Simulation summary

crystal	space group	case	expt.	method	remark	result
In2O	-	ultrathin sheet, bilayer, 180° twist, In above subsurface In	-	rev-vdW-DF2	-	electron work function 4.53 eV
tetragonal Fe6Al2N	P4/mmm	-	-	MACE-MPA-0 (machine-learned potential)	-	ΔH_f -0.23 eV atom⁻¹
cubic VRu3	Pm-3m	-	-	SOGGA	-	average volume per atom 13.2 A^3/atom
Co2AlGaGe2	P21/c	2 + 2 superlattice	-	GGA-PBEsol	-	average volume per atom 14.2 A^3/atom
tetragonal SrRhNiSb2	P4/nmm	-	-	r²SCAN	-	calculated E_gap 0.00 eV
Co2Cu3Pd3	Pmmn	2 + 2 superlattice	-	HSE	-	density of states N(E) averaged over approximately E_F ± 0.4 eV 0.313 states/eV per atom; electron spin polarization in an energy window around E_F -19.65 %; highest spin moment of any atom 2.580 Bohr magnetons
cubic Cu3AsSe4	P-43m	-	-	r2SCAN+D4	-	density of states N(E) averaged over approximately E_F ± 0.4 eV 0.435 states/eV per atom
trigonal ordered Ba0.5Sr0.5ZrAs2	P-3m1	2/2 SL	-	r²SCAN	-	average volume per atom 25.9 A^3/atom
monoclinic HfLi2Ag2Hg	Cm	-	-	PET-MAD-S 1.6 (machine-learned potential)	doubtful: it relaxed to a cell whose proportions differ from the given one's by over 8%	B_0 55 GPa
tetragonal ordered Cr2As0.5P0.5	P4/nmm	2/2 SL	-	GGA-PBEsol	not the ground state	G_H 42.27 GPa; E_VRH 116.6 GPa; ν (Hill average) 0.380; longitudinal sound velocity v_l (polycrystalline) 5.895 km s⁻¹; transverse acoustic velocity v_T in polycrystalline form 2.595 km s⁻¹; Debye temperature (elastic) 363.3 K
SiGeO4	P2221	2 + 2 superlattice	-	r²SCAN	-	electron effective mass m* 0.58 m0
D023 TiAl3	-	-	TiAl3 (DO22, I4/mmm): formation enthalpy -146.4 kJ/mol (298 K)	DFT-LDA	-	ΔH_f -0.45 eV atom⁻¹